Calculated properties

RhH(PF3)3/Rh(111) was studied in rev-vdW-DF2, where its shortest bond from adsorbate Rh to surface Rh equals 2.62 Å, its shortest bond from adsorbate P to surface Rh equals 2.42 Å, its shortest bond from adsorbate H to surface Rh equals 1.79 Å, its longest Rh-P bond length within the adsorbate equals 2.31 Å, its longest F-P bond length within the adsorbate equals 1.63 Å and its Rh-H bond length within the adsorbate equals 1.99 Å.
Within LAK ΔSCF on r²SCAN geometries, an O atom (neighbours Zn at 2.01 Å (which has 4 O), In at 2.16 Å (6 O), In at 2.17 Å (7 O), In at 2.44 Å (6 O)) in amorphous In-Ga-Zn-O (In:Ga:Zn = 4:1:1) (defect-free quenched configuration #4) (remark: not checked against measurements; a learned potential made the glass) is found to have a core-level O 1s binding-energy shift (relative to its element's mean in the defect-free film) of -0.43 eV.